DFT results

Crystal & Symmetry & Case & Theory & Average nearest-neighbor distance [Å] & Separation of the film's two opposite outermost atomic planes [Å] & Shortest interatomic distance d$_{min}$ [Å] \\
\hline
UPt$_{2}$Sn (11$\bar{2}$0) surface & P6$_{3}$/mmc & 10.3 Å film & DFT-PBEsol & 2.682 & 8.540 & 2.607 \\